First-principles data

* (0001) face of beta-Si3N4 carrying 6.0 NH2 sites and 6.0 NH sites per nm², band of the rock of NH2 bonded to Si (the higher in wavenumber of 2 such; 5 modes per cell) at the reacting site after the step N-MoF5* + N2H4 → N-MoF4(NHNH2)* + HF (earlier: MoF6 binds at N-H and loses F as HF; one surface proton had also moved), supercell cross-section 1.5 nm²: r²SCAN+rVV10 (remark: such values missed their lab check in r2SCAN+rVV10; the product may have lower forms; less sure, as it couples to atoms that were held) intensity-weighted average harmonic wavenumber 866 cm-1, harmonic frequency ω of the deuterated analog (D for H) 667 cm-1
* monoclinic gallium(III) oxide, N replacing O, charge -1, at a 4-fold site of O, Cs symmetry, local vibrational mode: the only one, mainly a stretch of Ga-N: HSE06 at r²SCAN's lattice (remark: its lab check passed, but had no case like this; may lie within the host's longitudinal optical band) harmonic vibrational wavenumber 844 cm-1